r2SCAN+rVV10 gives Ge substituting for Zn in Zn2SiO4 (I-42d) (1 in 8) a substitution energy of 2.65 eV.
HSE06 gives Ti_Nb in Nb8Fe2PdSb4 (C2) (substitution level 1/16) a substitution energy of -0.40 eV.
r2SCAN+rVV10 gives S_O (site 1 of 3) in ScAg3As2O8 (C2/m) (substitution level 1/16) a substitution energy of 2.77 eV.
HSE06 predicts that Cu_Ir in V2Ru3Ir3 (P-6m2) (substitution level 1/9) has a substitution energy of 1.32 eV.
HSE06 gives Ga substituting for Al in Sc3AlO (Pm-3m) (1 in 8) a substitution energy of -0.32 eV.
r2SCAN gives In substituting for Hg in Cd3Hg2S3Se2 (C2) (1 in 6) a substitution energy of -0.53 eV.
HSE06 gives S_Cl in CsMgTlCl6 (P312) (substitution level 1/18) a substitution energy of 2.52 eV.
r2SCAN gives N substituting for C (site 2 of 8) in Hf3Ta4NbC8 (Cm) (1 in 24) a substitution energy of -1.46 eV.
HSE06 predicts that Ca_Y in Mg2YPd3 (P4/mmm) (substitution level 1/4) has a substitution energy of 0.55 eV.
PET-OMat-S (machine-learned potential) gives Sb_Si (next to 4 Hf and 4 Si) in HfSi2 (C2/c) (substitution level 1/20) a substitution energy of 0.86 eV.
SG4 gives Pb_Pt in Ca2PtNiN (P4/mmm) (substitution level 1/6) a substitution energy of 0.77 eV.
r2SCAN predicts that Pd substituting for In in D019 Ti3In (P63/mmc) (1 in 6) has a substitution energy of 0.44 eV.